First-principles data

1. (Y, V)-codoped t-HfO₂ (P42/nmc) with dopants on 6.25% and 6.25% of cation sites, respectively, stress-free, one quasi-random Hf28Y2V2O64 cell: LDA (remark: not checked against measurements; the tetragonal cell is distorted, and is tetragonal only on average) mean optical permittivity 5.32
2. O + Nb(CH₃)₃Cl₂ → OH + Nb(CH₂)(CH₃)₂Cl₂ (abstraction, gas phase): transition-state theory with Eckart tunneling on ωB97M-V//ωB97X-D3(BJ) (remark: not checked against measurements; the pair may be trapped as a complex) log10 of the reaction probability per collision (100 °C, high-pressure limit) -3.8, log10 of the reaction probability per collision (200 °C, high-pressure limit) -3.5, log10 of the reaction probability per collision (300 °C, high-pressure limit) -3.2, log10 of the reaction probability per collision (400 °C, high-pressure limit) -3.0
3. one N atom on free-standing graphene with a divacancy rebuilt as three pentagons and three heptagons: r²SCAN+rVV10 (remark: r2SCAN+rVV10 missed the one such barrier measured; bonds of the sheet break open) energy relative to the free atom (at the transition state for passing through) -3.56 eV, energy relative to ½ N2 (at the transition state for passing through) 1.21 eV, energy relative to an adatom on the pristine sheet (at the transition state for passing through) -3.11 eV
4. amorphous SiO₂ (OH/Si = 1/6, modeled as Si₃₆O₇₅H₆), reaction Si-O + CH3OH → Si-OCH3 + H-O of one molecule with one Si-O bond, mean over 3 typical bonds: rev-vdW-DF2 on r²SCAN+rVV10 geometries (remark: the same calculation in r2SCAN+rVV10 missed its lab check on reaction energies; the glass is a bond-switching model; at some sites it includes a lasting rearrangement of the glass) reaction energy (from the free gas and the empty glass, negative if favourable) 0.67 eV
5. a-InZnO (In:Zn = 1:2), O atom (bonded to 1 In and 3 Zn; 3.33 Å from the defect) at an O vacancy (charge 0; the missing O was bonded to 4 Zn; nearest metals Zn at 1.4 Å, Zn at 1.6 Å, Zn at 1.7 Å, Zn at 2.3 Å and Zn at 3.1 Å): HSE06 on r²SCAN geometries (remark: such values missed their lab check; a learned potential made the glass) quadrupole coupling C_Q of ¹⁷O -1.61 MHz
6. hydroxylated bixbyite In2O3(111), with 3.4 bridging OH per nm², reaction O-H* + InMe2(OiPr) → O-InMe(OiPr)* + CH4 (first ligand exchange), 1.78 nm² cell: r²SCAN+rVV10 length of the new In-O bond in the product 2.11 Å
7. wurtzite zinc(II) oxide, Pt_Zn, neutral, 2 unpaired electrons, Pt relaxed off the site, 1e20 defects/cm³: r²SCAN + T-matrix and Boltzmann transport (remark: this method missed its lab check; leaves out scattering by the defect's spin or reorientation; the longest shear waves are probably too slow; rough, as an atom is too loosely held to be harmonic) mean phonon-defect scattering rate from the force-constant change alone (0.5 THz) 2.4 ns⁻¹, mean phonon-defect scattering rate from the force-constant change alone (1 THz) 220 ns⁻¹
8. MgO (Fm-3m), Ga on Mg's site next to a vacancy of Mg, charge +2, spin 3/2, about C2v symmetry, nucleus: O with 6 Mg at 2.08 to 2.14 Å, 2.95 Å from the atom with the most spin, mean of 4 alike: HSE06 principal ¹⁷O hyperfine value (smallest in size) 0.96 MHz, principal ¹⁷O hyperfine value (middle in size) 1.00 MHz, principal ¹⁷O hyperfine value (largest in size) -3.21 MHz, core-polarization part of the isotropic ¹⁷O hyperfine coupling 1.10 MHz
9. HfZrO₄ (HZO) (Pc, monoclinic), Ag_Hf, polar orthorhombic phase, Hf and Zr in alternate (001) planes, charge 0, spin 1/2, about C1 symmetry, nucleus: Zr with 7 O at 2.02 to 2.27 Å, 2.1 Å from the atom with the most spin: DD-PBE0 on HSE06 geometries net spin on the atom (in its Voronoi cell) -0.014 electrons
10. Ge(111) surface with each topmost Ge atom bonded to one H atom, etch step (*Ge)SiF3 + HCl(g) → *GeH + SiClF3(g) (HCl breaking the last Si-Ge back bond), 1.25 nm² cell: HSE06-D3(BJ)//r²SCAN+rVV10 with a ωB97M-V cluster correction (remark: r2SCAN+rVV10 missed its lab check on barriers) activation barrier (from the adsorbed state) 1.82 eV, transition-state energy (relative to the separated reactants) 1.62 eV, reverse barrier (from the adsorbed products) 2.36 eV, overall barrier (largest rise from any state to a later one, desorption included) 1.82 eV
11. silicon-I, interstitial vanadium complexed with gold on a lattice site, in its lowest form at each charge: HSE06 (remark: the spin is unsure) lowest principal value of the elastic dipole (positive if it expands the crystal) (charge 0) 2.1 eV, middle principal value of the elastic dipole (positive if it expands the crystal) (charge 0) 5.8 eV, highest principal value of the elastic dipole (positive if it expands the crystal) (charge 0) 10.0 eV
12. amorphous 5:1:3 indium-gallium-zinc oxide, O atom (bonded to 3 In and 1 Zn; 2.79 Å from the defect) at an O vacancy (charge +2; the missing O was bonded to 2 In and 2 Zn; nearest metals In at 2.1 Å, Zn at 2.4 Å, In at 2.5 Å, Zn at 2.7 Å and Zn at 2.9 Å): r2SCAN (remark: such values missed their lab check; a learned potential made the glass; includes a lasting rearrangement of the glass; the sign means little, as η is near 1) quadrupole coupling C_Q of ¹⁷O 2.43 MHz, field-gradient asymmetry η 0.93
13. fluorine-terminated bixbyite-type Y₂O₃(111) with a F surface density of 3.1 nm⁻², ligand transfer F* + Al(CH3)3 → CH3* + AlF(CH3)2, which hands CH3 to a top Y atom (originally bonded to 3 O and 3 F), 1.94 nm² cell: ωB97M-V//r²SCAN+rVV10 (remark: not checked against measurements; the reagent may bind far more strongly at the surface's O) adsorption energy before reaction (negative if bound) -1.76 eV
14. monoclinic hafnia (P2₁/c, monoclinic), In_Hf-F_O associate, in its lowest form at each charge: HSE06 (remark: not checked against measurements) transition level above valence band (+1/0) 0.35 eV, pressure coefficient of the transition level's height above the valence band (+1/0) -4 meV/GPa, pressure coefficient of the transition level's depth below the conduction band (+1/0) 4 meV/GPa
15. the reaction cyclo[CH(SiH2)CHCHCHCH]* → cyclo[CH(SiH)CHCHCHCH]* + H* on Si/Ti-terminated Ti5Si3(0001): RPBE//rev-vdW-DF2 (remark: the program warned about an electronic state; the barrier may be too low, as DFT didn't follow the whole path) activation barrier from the adsorbed reactant 0.66 eV
16. Cu_In near the a-HfO₂/a-In₃GaZn₂O₈ interface, 0.6 Å into the amorphous In3GaZn2O8 from interface 2, at a site bonded to 6 O, Fermi level at the VBM of amorphous In3GaZn2O8, against fcc Cu and tetragonal In: HISS (remark: one site in one model; a hybrid's energy for a metal is a doubtful reference; not checked against measurements) formation energy (charge -1) 5.56 eV, formation energy (charge -2) 9.61 eV
17. amorphous 2:3:1 indium-gallium-zinc oxide, Ga atom (bonded to 4 O; 3.96 Å from the defect) at interstitial H (charge -1; as a hydroxyl; nearest metals Ga at 2.5 Å, In at 2.7 Å, In at 2.8 Å, In at 3.0 Å and Ga at 3.0 Å): LAK on r²SCAN geometries (remark: such values missed their lab check; a learned potential made the glass; it may ionize in a larger cell; metals trap two of the electrons, and in HSE06 such forms are almost never as stable as charge +1) quadrupole coupling C_Q of ⁷¹Ga 17.5 MHz
18. shorted FeCAP made of (001)-oriented Pca21 Hf₀.₅Zr₀.₅O₂ and W(110) electrodes, 8 cation planes thick, ordered alloy, bcc W strained to fit the film, single domain, polarization counted from cubic fluorite, with Ga in place of all the outermost cations and 1/2 O removed for each outermost cation at its top interface, polarized toward the top interface: LDA on r²SCAN+rVV10 geometries (remark: not checked against measurements; an interface reacted) out-of-plane electric field in the film (negative if it opposes the polarization) 1.8 MV/cm
19. diamond (carbon), N_C-Al_C associate, charge -1, spin 1/2, about Cs symmetry, nucleus: C with 4 C at 1.49 to 1.55 Å, 1.49 Å from the atom with the most spin, mean of 2 alike: r²SCAN on HSE06 geometries net spin on the atom (in its Voronoi cell) -0.005 electrons
20. Be and Hf co-doped wurtzite AlN (12.5% and 12.5% of cation sites, respectively), stress-free, one quasi-random Al36Be6Hf6N48 cell: PBEsol (remark: the same calculation in HSE06 missed its lab check) calculated band gap (counting any defect levels) 2.4 eV
21. monoclinic zirconium dioxide (P2₁/c, monoclinic), Si_Zr-Ge_Zr associate, charge -1, spin 1/2, about C1 symmetry, nucleus: O with 1 Ge at 1.87 Å and 2 Zr at 2.09 to 2.13 Å, 1.87 Å from the atom with the most spin: PBEsol on HSE06 geometries (remark: this charge is never the stable one) isotropic ¹⁷O hyperfine coupling a -15.5 MHz, axial ¹⁷O hyperfine coupling b (A∥ = a + 2b) -9.34 MHz, quadrupole coupling eQVzz/h of ¹⁷O -2.73 MHz, net spin on the atom (in its Voronoi cell) 0.058 electrons
22. amorphous 2:1:3 indium-gallium-zinc oxide, O atom (bonded to 1 In, 1 Ga and 2 Zn; 3.76 Å from the defect) at interstitial H (charge +1; as a hydroxyl; nearest metals In at 2.5 Å, In at 2.6 Å, Ga at 2.6 Å, Zn at 2.7 Å and In at 2.7 Å): r2SCAN (remark: not checked against measurements; a learned potential made the glass; without the cell's charged background, about 0.2 eV higher per unit of positive charge; with the core hole its sign may differ) initial-state O 1s binding-energy shift (relative to its element's mean in the defect-free film) 0.61 eV, initial-state O 1s binding-energy shift (relative to the same atom without the defect) 0.11 eV
23. P in-diffusion at Al-terminated RuAl(100), 1.4 P atoms/nm², from its most stable site on the surface to that 2.15 to 4.3 Å deep: r²SCAN+rVV10 + harmonic transition-state theory on rescaled rev-vdW-DF2 geometries and vibrations (remark: not checked against measurements; the saddle leads to a state with a displaced host atom) log10 of the rate constant in s⁻¹ (200 °C) -34.7, log10 of the rate constant in s⁻¹ (300 °C) -26.5, log10 of the rate constant in s⁻¹ (400 °C) -20.8
24. Si₂H₆ on clean Al(111), coverage 0.91 per nm², intact: rev-vdW-DF2 (remark: the same calculation in r2SCAN+rVV10 missed its lab check) adsorption energy (negative if bound) -0.32 eV
25. amorphous 1:3:2 indium-gallium-zinc oxide, Ga atom (bonded to 5 O; 2.89 Å from the defect) at interstitial H (charge +1; as a hydroxyl; nearest metals Zn at 2.2 Å, Zn at 2.4 Å, In at 2.6 Å, Zn at 2.6 Å and Ga at 2.9 Å): HSE06 on r²SCAN geometries (remark: such values missed their lab check; a learned potential made the glass) quadrupole coupling C_Q of ⁷¹Ga 33.0 MHz
26. gaseous BCl2(NCO), name: dichloro(isocyanato)borane: binary-encounter-Bethe (BEB) theory on G0W0 levels//ωB97X-D3(BJ) (remark: not checked against measurements) total electron-impact ionization cross section at 100 eV 12.2 Å², total electron-impact ionization cross section at 200 eV 9.83 Å², total electron-impact ionization cross section at 500 eV 5.84 Å², total electron-impact ionization cross section at 1000 eV 3.56 Å²
27. bare Ni(111), ordered monolayer of the carboxylic acid C12H24O2 (R-COOH → RCOO* + ½ H2, R = undecyl), 4.81 molecules per nm², 1 per cell: rev-vdW-DF2 (remark: this kind of calculation missed its lab check; such tilts were far too large) tilt of the tails from the surface normal 35 degrees
28. a C vacancy near the interface of Al2O3 on 4H-SiC(0001), 1.4 Å into the 4H-SiC from interface 1, the Si face, (0001), of 4H-SiC against Al2O3, at a site bonded to 4 Si: r2SCAN (remark: one site in one model; the same calculation in HSE06 missed its lab check) transition level above valence band of 4H-SiC (0/-2) 2.48 eV
29. gas-phase dissociative ionization e⁻ + ScCp2(SH) → ScCp(SH)⁺ + Cp + 2 e⁻: ωB97M-V//ωB97X-D3(BJ) (remark: not checked against measurements) thermochemical threshold energy at 0 K 10.28 eV
30. β-Ga2O3 (C2/m), Be on Ga's site next to Hf on Ga's site, charge +1, spin 1/2, on the Ga site with 4 O at a mean 1.84 Å and the Ga site with 6 O at a mean 2.00 Å, about C1 symmetry, nucleus: Hf with 6 O at 2.02 to 2.13 Å, part of the defect, 4.68 Å from the atom with the most spin: r²SCAN on HSE06 geometries net spin on the atom (in its Voronoi cell) 0.000 electrons
31. RuSi (ruthenium monosilicide) (Pm3̄m, cubic), iron diffusion via vacancies, on Ru's site, paired with a vacancy of Ru: r2SCAN (remark: this method missed its lab check; an upper bound) activation energy of diffusion at a fixed vacancy concentration 3.88 eV
32. interstitially dissolved C at the Σ5 (310)[001] symmetric tilt GB of fcc Cu, one C atom per 0.20 nm² of boundary, pulled along its normal at 0 K with the lateral lattice held, 40-site bicrystal 3.6 Å across at its narrowest with boundaries 12 Å apart, strain counted from the clean bicrystal's length: r2SCAN (remark: not fully relaxed) radius of the largest void, to the nearest nucleus (at 27% strain) 2.9 Å, largest lateral slip between neighbouring atoms (at 27% strain) 2.4 Å